formula, space group, theory, result
CuCoO3, "R-3, #148", r2SCAN+U, nearest neighbours (Co–O) 1.89 Å; nearest neighbours (Cu–O) 1.94 Å
C10H10Br2Cl4CuN2, "P-1, #2", r2SCAN+rVV10, nearest neighbours (N–H) 1.03 Å; nearest neighbours (H–C) 1.08 Å; nearest neighbours (C–C) 1.38 Å; nearest neighbours (C–Br) 1.87 Å; nearest neighbours (H–Cl) 2.14 Å; nearest neighbours (Cu–Cl) 2.23 Å